Within PBE, the (11-20) surface of hexagonal-diamond Ge (P63/mmc) (4.1 Å film, hydrogen-capped) is found to have a slab thickness between the outermost non-H nuclei of 1.931 Å and a smallest separation between two non-hydrogen atoms of 2.449 Å.
The (001) surface plane of open-framework silicon (Si24) (No. 63) (slab thickness 6.4 Å, H-passivated) was studied in PBE, where its slab thickness between the outermost non-H nuclei equals 3.950 Å and its smallest separation between two non-hydrogen atoms equals 2.344 Å.